{"compound": "(0001) face of ruthenium with one germanium atom incorporated substitutionally in its first atomic layer", "method": "rev-vdW-DF2", "remark": "this method missed its lab check on pure metals", "E_f(Ge_Ru) with respect to solid Ge and Ru [eV]": -1.51, "energy of segregation from the corresponding site 4.2 Å deep to this site (negative if favorable) [eV]": -1.82}
{"compound": "Si2H6 on the (0001) face of low-quartz SiO2 bearing 9.7 geminal silanol groups per nm²", "system": "associative (non-dissociative) adsorption at 0.70 nm⁻²", "method": "r²SCAN+rVV10", "surface preparation energy (distortion to the adsorption geometry) [eV]": 0.00, "E_def(adsorbate) [eV]": 0.00, "E_int between the deformed adsorbate and surface [eV]": -0.33, "nonlocal dispersion contribution to the adsorption energy [eV]": -0.20}
{"compound": "two-Al-backed O dangling-bond trap near the amorphous Al2O3/single-layer MoS2 interface", "system": "2.0 Å deep in a-Al2O3, measured from interface 2", "method": "r²SCAN+rVV10", "remark": "one site in one model; the same calculation in HSE06 missed its lab check", "(0/-1) charge transition level above the VBM of monolayer MoS2 [eV]": 0.33}
{"compound": "β-Si3N4(0001) with 6.0 OH and 6.0 NH per nm²", "system": "reaction O-H* + HfCp2Cl2 → O-Hf(C5H5)2Cl* + HCl (HfCp2Cl2 = dichlorobis(cyclopentadienyl)hafnium), 1.50 nm² cell, gas at 10 Pa", "method": "transition-state theory on r²SCAN+rVV10", "remark": "not checked against measurements; the slab has a lower form", "Arrhenius activation energy for product desorption into the gas phase at 250 °C [eV]": 0.29, "lg(A/s⁻¹), desorption of the gaseous product, T = 250 °C": 15.1, "250 °C desorption rate constant of the gaseous product, as log10(k/s⁻¹)": 12.3}
{"compound": "nitrogen incorporated in place of oxygen in an amorphous oxide of In, Ga and Zn in the atomic ratio 4:2:3", "system": "mean across sites", "method": "r²SCAN", "remark": "a learned potential made the glass; not checked against measurements, and a related check on crystals missed; the sites that gave a value needn't be typical", "reaction energy for filling the oxygen vacancy with ½N2 (charge state +2 → -1, Fermi level at the CBM, negative if favorable) [eV]": 1.06}
{"compound": "bixbyite indium sesquioxide", "space_group": "#206", "system": "interstitial magnesium (Mg_i), q = +2, without phonon-carrier scattering", "method": "HSE06 (partly with r²SCAN force constants) + T-matrix and Boltzmann transport", "remark": "the same calculation in r2SCAN missed its lab check on dopants that give free carriers; the defect's scattering is probably a little low", "κ_ph (T = 300 K, n_def = 1 × 10¹⁷ cm⁻³) [W m⁻¹ K⁻¹]": 12.8, "κ_L at 300 K with 1 × 10¹⁸ defects/cm³ [W m⁻¹ K⁻¹]": 12.7, "κ_ph (T = 300 K, n_def = 1 × 10¹⁹ cm⁻³) [W m⁻¹ K⁻¹]": 12.5, "lattice thermal conductivity (LTC) with 1 × 10^20 defects/cm^3 at T = 300 K [W m⁻¹ K⁻¹]": 10.9, "phonon thermal conductivity at 300 K and a defect density of 1 × 10²¹ cm⁻³ [W m⁻¹ K⁻¹]": 7.11}
{"compound": "CaCo2Si2", "space_group": "#139", "system": "r2SCAN-relaxed structure", "method": "LAK + Boltzmann transport with a constant relaxation time", "remark": "the same calculation in r2SCAN missed its lab check on Hall coefficients for a constant mean free path", "ordinary Hall coefficient R_0 at 295 K in a weak field parallel to a (negative for electron-like carriers) [×10⁻¹⁰ m³/C]": 2.87, "R_H (ordinary, B → 0, B ∥ c, T = 295 K, negative if electron-like) [×10⁻¹⁰ m³/C]": -0.698, "orientation-averaged normal Hall coefficient at 295 K (low field, negative for n-type conduction) [×10⁻¹⁰ m³/C]": 1.68}
{"compound": "adsorbed SiH2Br2 on W(110)", "method": "r²SCAN+rVV10//rev-vdW-DF2", "remark": "the same calculation in rev-vdW-DF2 missed its lab check; some starts fell apart, so it may be short-lived", "adsorption energy, with more negative values meaning stronger binding [eV]": -3.31, "formation energy E_f with respect to gaseous HBr, SiH4 and H2 [eV]": -4.91}